First-principles data

Formula; Space group; Case; Method; Result
Al3 Ni2; P-3m1; C trapped at a vacancy of Ni, C coordinated by 4 Al; r2SCAN; "minimum C-Al distance 1.96 Å; d(C–V_Ni) with the vacancy at the nearest ideal Ni site 0.69 Å"
platinum dialuminide; Fm-3m; C trapped at a vacancy of Al, C coordinated by 4 Al and 1 Pt, host Pt displaced from the lattice sites; r2SCAN; "minimum C-Al distance 2.06 Å; minimum C-Pt distance 2.15 Å; d(C–V_Pt) with the vacancy at the nearest ideal Pt site 0.77 Å; distance from C to the nearest Al vacancy 3.1 Å"